| formula | symmetry | case | functional | specific surface energy [J m-2] |
|---|---|---|---|---|
| tetragonal MgZn<sub>4</sub>O<sub>5</sub>(100) | I-4 | 10.8 Å film | MACE-MPA-0 (machine-learned potential) | 1.6 |